[HSE] Mg3Nb6O11 in P-3m1, Ba_{Mg} defect (6-fold site), 1/6 substitution: computed largest Eg near the Fermi energy = 1.527 eV, computed energy gap between occupied and unoccupied states = 1.527 eV